{"compound": "Ti3Fe2Zn", "space_group": "#123", "method": "r²SCAN", "average DOS within approximately ±0.2 eV of the Fermi level [states/eV per atom]": 0.351}
{"compound": "Zr3IrNi2Zn3", "space_group": "#189", "method": "BEEF-vdW", "average DOS within approximately ±0.2 eV of the Fermi level [states/eV per atom]": 0.783}
{"compound": "LuCoPO", "space_group": "P4/nmm", "system": "-1.5% biaxial strain in the (001) plane", "method": "LDA", "average DOS within approximately ±0.2 eV of the Fermi level [states/eV per atom]": 0.393, "spin polarization near E_F [%]": 15.42, "maximum spin magnetic moment on a single atom [μ_B]": 0.363}
{"compound": "Ga2NP", "space_group": "#160", "system": "+2% axial strain along [1-100] at fixed cross-section", "method": "optB88-vdW", "average DOS within approximately ±0.2 eV of the Fermi level [states/eV per atom]": 0.077}
{"compound": "AgNiSn", "space_group": "P42/mmc", "method": "GGA-PBEsol", "average DOS within approximately ±0.2 eV of the Fermi level [states/eV per atom]": 0.451, "Voigt–Reuss–Hill shear modulus [GPa]": 38.73, "aggregate Young's modulus Y (VRH) [GPa]": 104.1, "elastic modulus C11 [GPa]": 173.5, "elastic modulus C12 [GPa]": 42.40, "elastic modulus C13 [GPa]": 104.3}
{"compound": "PtPdIn", "space_group": "#12", "system": "under +5.4% shear between [010] and [001]", "method": "HISS", "average DOS within approximately ±0.2 eV of the Fermi level [states/eV per atom]": 0.230, "strain energy [meV atom⁻¹]": 10.53, "τ [GPa]": 3.775}
{"compound": "BaAu2GaGe", "space_group": "I-4m2", "method": "LDA+SOC", "average DOS within approximately ±0.2 eV of the Fermi level [states/eV per atom]": 0.452}
{"compound": "NbV2RuN4", "space_group": "#156", "method": "HSE12s", "average DOS within approximately ±0.2 eV of the Fermi level [states/eV per atom]": 0.519}
{"compound": "Ta3RhPt2", "space_group": "#123", "method": "HISS+SOC", "average DOS within approximately ±0.2 eV of the Fermi level [states/eV per atom]": 0.489}
{"compound": "Cr3MnGa2", "space_group": "#99", "method": "vdW-DF2", "average DOS within approximately ±0.2 eV of the Fermi level [states/eV per atom]": 0.834, "Voigt–Reuss–Hill shear modulus [GPa]": 83.99, "aggregate Young's modulus Y (VRH) [GPa]": 215.2, "elastic modulus C11 [GPa]": 278.1, "elastic modulus C12 [GPa]": 106.9, "elastic modulus C13 [GPa]": 122.7}
{"compound": "hexagonal ZrO", "space_group": "P-62m", "system": "+0.8% uniaxial strain along [1-100]", "method": "GGA-PBEsol", "average DOS within approximately ±0.2 eV of the Fermi level [states/eV per atom]": 0.058, "strain energy [meV atom⁻¹]": 0.776, "uniaxial stress (+ tensile, − compressive) [GPa]": 2.250}
{"compound": "TiZn2", "space_group": "#164", "method": "vdW-DF3-opt2", "average DOS within approximately ±0.2 eV of the Fermi level [states/eV per atom]": 0.595}
{"compound": "Mn5Fe", "space_group": "#189", "method": "HSE06", "average DOS within approximately ±0.2 eV of the Fermi level [states/eV per atom]": 0.770}
{"compound": "Zr2CoIr3In2", "space_group": "#21", "system": "(010) plane strained biaxially by +3%, remaining dimensions unchanged", "method": "LDA", "average DOS within approximately ±0.2 eV of the Fermi level [states/eV per atom]": 0.438}
{"compound": "InCu2SiS4", "space_group": "#121", "method": "rev-vdW-DF2", "average DOS within approximately ±0.2 eV of the Fermi level [states/eV per atom]": 0.247}
{"compound": "ScNi5", "space_group": "F-43m", "system": "+0.8% biaxial strain in the (111) plane", "method": "HSE06", "average DOS within approximately ±0.2 eV of the Fermi level [states/eV per atom]": 0.735, "strain energy [meV atom⁻¹]": 1.353, "mean in-plane stress (negative in compression) [GPa]": 2.285}
{"compound": "AuGaSSe", "space_group": "#160", "method": "MGGAC", "average DOS within approximately ±0.2 eV of the Fermi level [states/eV per atom]": 0.430}
{"compound": "Ti2PdNiZn2In2", "space_group": "#115", "method": "LDA", "average DOS within approximately ±0.2 eV of the Fermi level [states/eV per atom]": 0.539}
{"compound": "Mn5Mo", "space_group": "C2/m", "method": "r²SCAN+rVV10", "remark": "doubtful", "average DOS within approximately ±0.2 eV of the Fermi level [states/eV per atom]": 0.859, "spin polarization near E_F [%]": -36.66, "maximum spin magnetic moment on a single atom [μ_B]": 3.539}
{"compound": "LiMgLaPd2", "space_group": "#119", "system": "uniaxial strain ε = +0.8% along [100]", "method": "OFR2", "average DOS within approximately ±0.2 eV of the Fermi level [states/eV per atom]": 0.480, "strain energy [meV atom⁻¹]": 0.117, "uniaxial stress (+ tensile, − compressive) [GPa]": 0.458}
{"compound": "full-Heusler TiCo2Ge", "system": "-1% (110) biaxial strain", "method": "vdW-DF-cx", "average DOS within approximately ±0.2 eV of the Fermi level [states/eV per atom]": 0.722, "average band velocity magnitude at E_F [10⁵ m/s]": 1.951, "spin polarization near E_F [%]": -12.61, "maximum spin magnetic moment on a single atom [μ_B]": 0.826}
{"compound": "T′-La2CuO4", "space_group": "I4/mmm", "system": "+1% biaxial strain in the (001) plane", "method": "revTPSS", "average DOS within approximately ±0.2 eV of the Fermi level [states/eV per atom]": 0.135}
{"compound": "SrRhO3", "space_group": "#74", "method": "HSE06", "average DOS within approximately ±0.2 eV of the Fermi level [states/eV per atom]": 0.173, "spin polarization near E_F [%]": -100, "maximum spin magnetic moment on a single atom [μ_B]": 0.555}
{"compound": "BaLa2Ru", "space_group": "#160", "method": "LDA", "average DOS within approximately ±0.2 eV of the Fermi level [states/eV per atom]": 0.703}
{"compound": "L12 Ni3Ge", "space_group": "#221", "system": "-4.5% (111) biaxial strain", "method": "HSE06", "remark": "doubtful: the average over energy may be far from the value at the Fermi level itself, and can even change the other way", "average DOS within approximately ±0.2 eV of the Fermi level [states/eV per atom]": 0.307}
{"compound": "Mg5PdGa", "space_group": "#123", "method": "revTPSS", "average DOS within approximately ±0.2 eV of the Fermi level [states/eV per atom]": 0.323}
{"compound": "SnSiC3", "space_group": "R-3m", "method": "HSE06", "average DOS within approximately ±0.2 eV of the Fermi level [states/eV per atom]": 0.087}
{"compound": "TiBiS2", "space_group": "#187", "system": "under +5.4% shear between [11-20] and [0001]", "method": "SCAN", "average DOS within approximately ±0.2 eV of the Fermi level [states/eV per atom]": 0.276, "average band velocity magnitude at E_F [10⁵ m/s]": 7.250, "spin polarization near E_F [%]": 10.30, "maximum spin magnetic moment on a single atom [μ_B]": 0.698}
{"compound": "Zr2Mo3Al", "space_group": "#166", "system": "using the Zr2V3Al cell parameters", "method": "r²SCAN+SOC", "average DOS within approximately ±0.2 eV of the Fermi level [states/eV per atom]": 0.739}
{"compound": "TaNb3C2N2", "space_group": "#156", "method": "HSE06", "average DOS within approximately ±0.2 eV of the Fermi level [states/eV per atom]": 0.394}
{"compound": "Hf2GeN", "space_group": "#194", "system": "-1.2% (0001) biaxial strain", "method": "LAK", "average DOS within approximately ±0.2 eV of the Fermi level [states/eV per atom]": 0.325, "strain energy [meV atom⁻¹]": 3.242, "mean in-plane stress (negative in compression) [GPa]": -2.801}
{"compound": "CaLaRu2Sn2", "space_group": "#99", "system": "+3% (001) biaxial strain", "method": "r²SCAN", "average DOS within approximately ±0.2 eV of the Fermi level [states/eV per atom]": 0.552, "strain energy [meV atom⁻¹]": 24.15, "mean in-plane stress (negative in compression) [GPa]": 5.100}